DFT results

* 3C-Ag: optB86b-vdW bulk modulus B_0 108 GPa; vs lab value: bulk modulus = 100 GPa (approximate value)
* rhombohedral K4PbP2 (R-3m): SevenNet-l3i5 (machine-learned potential) bulk modulus B_0 13 GPa
* rhombohedral ordered In0.5Ga0.5Se (R3m): SevenNet-0+D3(BJ) (machine-learned potential) bulk modulus B_0 31 GPa
* cubic PbNbO3 (Pm-3m): DFT (PBEsol) bulk modulus B_0 196 GPa
* SnZn2CdO4 (Pm): SevenNet-0 (machine-learned potential) bulk modulus B_0 72 GPa
* tetragonal Sn2GePb (P-4m2): DFT (PBEsol) bulk modulus B_0 42 GPa
* tetragonal ordered Sr0.5Ca0.5SnO3 (P4/mmm): rigid-ion Morse (force field) bulk modulus B_0 157 GPa
* rhombohedral ordered AlP0.5As0.5 (R3m): DFT (PBE) bulk modulus B_0 75 GPa
* CdHgSeTe (I-4m2): Stillinger-Weber (force field) bulk modulus B_0 47 GPa
* monoclinic In2Ga3AlSb6 (Cm): SevenNet-l3i5 (machine-learned potential) bulk modulus B_0 33 GPa
* Ag2AlGaSe4 (I-4): PET-MAD-S 1.6 (machine-learned potential) bulk modulus B_0 54 GPa
* YW6P4Cl4 (P-1): PET-MAD-S 1.6 (machine-learned potential) bulk modulus B_0 58 GPa
* trigonal AgCuSnBi (P3m1): PET-OMat-S (machine-learned potential) bulk modulus B_0 55 GPa
* trigonal In2AlP3 (P3m1): DFT (PBEsol) bulk modulus B_0 72 GPa
* W (Im-3m): DFT (PBE) bulk modulus B_0 304 GPa; vs lab value: bulk modulus = 311 GPa (bcc, single crystal, 300 K, adiabatic)
* FePt2Ni5 (P4/mmm): EAM (force field) bulk modulus B_0 202 GPa
* monoclinic ordered Sn0.25Ge0.25Si0.5O2 (C2/m): SevenNet-0 (machine-learned potential) bulk modulus B_0 240 GPa
* chalcopyrite LiInTe2: r2SCAN meta-GGA bulk modulus B_0 26 GPa
* tetragonal ordered MgZr0.5Ti0.5O3 (P4/mmm): rigid-ion Morse (force field) bulk modulus B_0 176 GPa
* rock-salt BaSe (Fm-3m): DFT (PBEsol) bulk modulus B_0 40 GPa; vs lab value: bulk modulus = 39.6 GPa (298 K, isothermal)
* monoclinic S3Cl2 (P21/c): SevenNet-l3i5+D3(BJ) (machine-learned potential) bulk modulus B_0 15 GPa
* tetragonal ordered Hf0.5Zr0.5GeO4 (P422): PET-OMat-S (machine-learned potential) bulk modulus B_0 220 GPa
* Al3P2As (Cm): MACE-MPA-0 (machine-learned potential) bulk modulus B_0 89 GPa
* tetragonal ordered Al0.5In0.5N (P4/nmm): DFT (PBE) bulk modulus B_0 178 GPa
* TaNbC2 (P-6m2): DFT (PBEsol) bulk modulus B_0 327 GPa
* rhombohedral ordered Sn0.25Si0.75 (R3m): SevenNet-0 (machine-learned potential) bulk modulus B_0 62 GPa
* hexagonal AlBNAs (P-6m2): PBE+D3 bulk modulus B_0 71 GPa
* rhombohedral B5P3As2 (R3m): MACE-MPA-0 (machine-learned potential) bulk modulus B_0 168 GPa
* Ba2GaTaO6 (P4/mmm): MACE-MPA-0 (machine-learned potential) bulk modulus B_0 141 GPa
* cubic MnTe2 (Pa-3), in the RuTe2 lattice: DFT (PBE) bulk modulus B_0 29 GPa; vs lab value: unstrained MnTe2 (pyrite, Pa-3): bulk modulus = 32.4 GPa
* vacancy-ordered double perovskite Rb2PtBr6 (Fm-3m): MACE-MPA-0 (machine-learned potential) bulk modulus B_0 12 GPa
* monoclinic PbSi5Ge6 (Cm): SevenNet-l3i5 (machine-learned potential) bulk modulus B_0 65 GPa